Calculated properties

Compound  Space group  System  Functional  Remark  Result
MoW₂N₃  R32, rhombohedral  R32 ordering, 42% unlike pairs  DFT-PBEsol  -  mean atomic volume 10.0 Å³ per atom
HfCo₂Si₂  I4/mmm, tetragonal  (001)-plane biaxial strain: -1.6%  DFT-r2SCAN  -  mean density of states in a window of roughly ±0.2 eV centred on EF 0.388 states/eV per atom
TaRu₂VO₈  Cmm2, orthorhombic  -  DFT-r2SCAN  -  formation energy per atom -2.10 eV atom⁻¹
antimony sulfoiodide  Pnma, orthorhombic  +0.75% strain applied along the [001] axis  PBE+D3(BJ)  -  strain energy 0.106 meV per atom; uniaxial stress (+ tensile, − compressive) 0.181 GPa
scandium arsenide  Fm3̄m, cubic  lattice fixed to that of ScSb  MACE-MPA-0 (machine-learned potential)  -  K0 32 GPa
silica  Ima2, orthorhombic  (001)-plane biaxial strain: +1%  non-SCC DFTB (tight binding)  -  strain energy 1.439 meV per atom; mean in-plane stress σ∥ (positive = tensile) 1.377 GPa
BiBa₄Sb  I4mm, tetragonal  (001)-plane biaxial strain: -1.6%  DFT-PBE  -  mean atomic volume 44.3 Å³ per atom
Ni₂PtFe  Pmm2, orthorhombic  +0.75% strain applied along the [100] axis  DFT-PBEsol  -  lattice parameter along the a axis 3.709 angstrom; unit cell dimension b 3.679 angstrom; c 10.56 angstrom; volumetric mass density 12.74 g/cm³; mean distance to the closest neighbouring atom 2.514 angstrom; minimum distance from Fe to its nearest neighbors 2.444 angstrom
YReRu2Si2  Cmmm  -  SevenNet-0 (machine-learned potential)  -  G_VRH 49.01 GPa; polycrystalline Young's modulus (Hill) 135.2 GPa; Hill-averaged Poisson ratio 0.379; vL (polycrystal) 5.285 km s⁻¹; transverse elastic wave velocity in the polycrystal 2.335 km s⁻¹; Debye temperature from elastic wave velocities 308.7 K
Sn₂Mo  P6₂22, hexagonal  -  DFT-r2SCAN  -  K0 136 GPa
IrCuAl2  P63mc  +1.2% uniaxial strain along [1-100]  DFT-PBEsol  -  lattice parameter along the a axis 4.185 angstrom; c 7.714 angstrom; volumetric mass density 8.860 g/cm³; mean distance to the closest neighbouring atom 2.494 angstrom; minimum distance from Cu to its nearest neighbors 2.551 angstrom; longest Cu bond length in the first coordination shell 2.756 angstrom
NbTaPdS₆  -  2D slab, biaxial in-plane strain ε = +1%  SevenNet-0 (machine-learned potential)  -  strain energy 1.829 meV per atom; average in-plane stress (tensile positive) 0.853 N/m
CoMgO₂  Pmc2₁, orthorhombic  -2.25% equibiaxial strain in (001), other strain components zero  DFT-PBEsol  doubtful  strain energy 11.96 meV per atom
Ga₂PAs  Cm, monoclinic  uniaxial [100] strain of +3%, laterally clamped  DFT-PBEsol  -  mean distance to the closest neighbouring atom 2.398 angstrom; minimum distance from P to its nearest neighbors 2.373 angstrom; longest P bond length in the first coordination shell 2.430 angstrom
selenium  P3₁21, trigonal  (0001)-plane biaxial strain: -0.75%  SCAN  -  electron effective mass 0.11 m_e
Mn₃CrO₆  R3, rhombohedral  -  TPSS  doubtful: it includes the strain energy of another functional's geometry  formation energy per atom -1.78 eV atom⁻¹